According to PET-OMAD-S (machine-learned potential), KPSSe$_{2}$ [Immm] has a cell volume per atom of 27.5 A^3/atom.